Ca2ZnO3 [P-3m1, #164]; HSE06; enthalpy of formation -2.45 eV/atom